transition-state theory on r2SCAN+rVV10 predicts that a single Ru adatom at a close-packed step of Ir(100) (remark: this method missed its lab check on barriers; functionals disagree on its spin) has a Γ_hop per path for step descent at 25 °C of 2e-13 s⁻¹, a Γ_hop per path for step descent at 100 °C of 2.3e-08 s⁻¹, a Γ_hop per path for step descent at 250 °C of 0.014 s⁻¹ and a Γ_hop per path for step descent at 400 °C of 22 s⁻¹. transition-state theory on r2SCAN+rVV10 predicts that a lone copper adatom at an A step on Cu(111) whose edge has zinc in every second site (remark: this method missed its lab check on barriers; the added element's arrangement is assumed) has a Γ_hop per path for step descent at 25 °C of 90 s⁻¹, a Γ_hop per path for step descent at 100 °C of 11000 s⁻¹, a Γ_hop per path for step descent at 250 °C of 2.7e+06 s⁻¹ and a Γ_hop per path for step descent at 400 °C of 5.6e+07 s⁻¹. transition-state theory on RPBE with PBEsol's prefactor predicts that a lone rhodium adatom at an A step on Rh(111) whose edge has zinc in every second site (remark: the same calculation in r2SCAN+rVV10 missed its lab check on barriers; the added element's arrangement is assumed) has a Γ_hop per path for step descent at 25 °C of 0.020 s⁻¹, a Γ_hop per path for step descent at 100 °C of 13 s⁻¹, a Γ_hop per path for step descent at 250 °C of 23000 s⁻¹ and a Γ_hop per path for step descent at 400 °C of 1.4e+06 s⁻¹.